{"compound": "gas-phase dissociative electron attachment e⁻ + In(NHMe) → In + NHMe⁻", "method": "CCSD(T)//ωB97X-D3(BJ)", "remark": "not checked against measurements", "Eth (thermochemical, 0 K) [eV]": 2.30}
{"compound": "polar o-Hf0.5Zr0.5O2 with 6.25% of the cations replaced by Ga and 1.56% of the O sites left vacant as compensation", "system": "stress-free, one quasi-random Hf15Zr15Ga2O63 cell, lowest unconstrained path found for polarization reversal in 32 formula units", "method": "HSE06 on r2SCAN+rVV10 geometries", "calculated band gap (at the transition state) [eV]": 5.23}
{"compound": "LiIrAl2", "space_group": "Fm-3m", "system": "r2SCAN structure", "method": "LAK + Boltzmann transport with a constant mean free path", "remark": "the same calculation in r2SCAN missed its lab check", "Hall carrier concentration nH at 295 K (from the magnitude of the mean RH) [×10²² cm⁻³]": 14.4, "μ_Hall/ℓ (T = 295 K, MFP ℓ in nm) [cm²/(V s)]": 0.511}
{"compound": "bare, unpassivated (100) TiN", "system": "surface Ti atom (bonded to 5 N, and to Cl of the adsorbate; level with the adsorbate-free surface's top heavy atom; one of 5 alike) beside the adsorbed product of the step MoCl5 → MoCl4* + Cl*, coverage 0.86 per nm²", "method": "r2SCAN ΔSCF on r2SCAN+rVV10 geometries", "remark": "its lab check passed, but had no case like this; its calibration, in a metal, may not carry over; the product may have lower forms", "Ti 2p3/2 core-level binding energy (CLBE, Fermi-level reference, aligned to one measured peak) [eV]": 454.44}
{"compound": "AlOF in amorphous form", "system": "reaction Al* + 3 F* + 2 pyridine(g) → Al vacancy + AlF3(py)2(g) (py = pyridine) at a top Al atom (originally bonded to 4 F and 2 O), in a rebuilt form of the surface, 1.39 nm² cell", "method": "HSE06-D3(BJ)//r2SCAN+rVV10", "remark": "not checked against measurements; one site of one small amorphous model", "energy change of the overall reaction per etched atom [eV]": 2.54}
{"compound": "gas-phase abstraction Rh(cod)Cp + H → Rh(cyclo[CH2CH2CHCHCH2CHCHCH])Cp + H2", "system": "cod: 1,5-cyclooctadiene", "method": "ωB97X-D3(BJ)", "reacting C-H bond length in reactant 1 [Å]": 1.10, "Mayer bond order in reactant 1 of the C–H bond involved in the reaction": 0.93, "Hirshfeld charge of Rh in the first reactant [e]": 0.35, "Hirshfeld charge of the reaction-site C atom in the first reactant [e]": -0.08}
{"compound": "amorphous form of InGaZnO4", "system": "In atom (with a share of the trapped electrons; neighbours O at 2.16, 2.16, 2.21 and 2.28 Å; nearest metal In at 3.07 Å; 2.03 Å from the defect) at an O vacancy (charge 0; the missing O was bonded to 3 In and 1 Ga; nearest metals In at 1.8 Å, In at 2.0 Å, In at 2.2 Å, Ga at 2.4 Å and Ga at 3.3 Å)", "method": "r2SCAN ΔSCF", "remark": "not checked against measurements; a learned potential made the glass", "EB(In 3d) − ⟨EB(In 3d, defect-free film)⟩ [eV]": -0.35}
{"compound": "the reaction MoCl5* + Si(CH3)3* → MoCl4* + SiCl(CH3)3* on Mo(110)", "method": "RPBE//rev-vdW-DF2", "remark": "this method puts whole depositions too far uphill", "ΔE_rxn (species adsorbed separately) [eV]": -0.31}
{"compound": "unsupported (011) nanosheet comprising 4 cationic layers of orthorhombic Pca21-Hf0.5Zr0.5O2", "system": "polar axis c, Hf and Zr in alternate planes, bare", "method": "r2SCAN+rVV10", "remark": "not checked against measurements; it may have no barrier to the lower form; only metastable", "vacuum level step across the film (positive-polarization side minus negative-polarization side) [eV]": -0.50}
{"compound": "Cu (copper)", "space_group": "Fm-3m", "system": "decohesion at a (111) layer of tungsten atoms substituting for copper, 4.52 W per nm² or 1 per 4 primitive cells of the plane, neutral cell, cut between atomic planes 2.06 Å apart", "method": "r2SCAN", "cleavage stress σ at an opening of 0.25 Å (unrelaxed) [GPa]": 20.4, "cleavage stress σ at an opening of 0.45 Å (unrelaxed) [GPa]": 24.5, "cleavage stress σ at an opening of 0.49 Å (unrelaxed) [GPa]": 24.5, "cleavage stress σ at an opening of 0.65 Å (unrelaxed) [GPa]": 23.6, "cleavage stress σ at an opening of 0.9 Å (unrelaxed) [GPa]": 19.7, "cleavage stress σ at an opening of 1.4 Å (unrelaxed) [GPa]": 11.5}
{"compound": "gas-phase reaction Mo(MeCp)(CO)2(NO) + Si(NH2)4 → Mo(NH2)(CO)2(NO) + Si(NH2)3(cyclo[C(CH3)CHCHCHCH])", "system": "second reactant: a molecular model of an amino group; surface modeled: silicon nitride", "method": "transition-state theory with Eckart tunneling on r2SCAN-D4//ωB97X-D3(BJ)", "remark": "not checked against measurements; in ωB97M-V at 300 °C it's limited by the products' separation, so only an upper bound; another of the model's groups binds in the highest saddle, which may lie too low", "log₁₀ of the rate coefficient in cm³ molecule⁻¹ s⁻¹ at 100 °C in the high-pressure limit": -43.3, "log₁₀ of the rate coefficient in cm³ molecule⁻¹ s⁻¹ at 200 °C in the high-pressure limit": -35.6, "log₁₀ of the rate coefficient in cm³ molecule⁻¹ s⁻¹ at 300 °C in the high-pressure limit": -31.3, "log₁₀ of the rate coefficient in cm³ molecule⁻¹ s⁻¹ at 400 °C in the high-pressure limit": -29.1}
{"compound": "gaseous Co(SiCl3)(CO)2", "system": "name: dicarbonyl(trichlorosilyl)cobalt", "method": "ωB97M-V//ωB97X-D3(BJ)", "remark": "a ground state's spin is unsure; spin-contaminated", "share of the vertical-ionization hole orbital not accounted for by the isolated atoms' occupied shells [%]": 6, "√⟨r²⟩ of the orbital emptied upon vertical ionization [Å]": 2.1}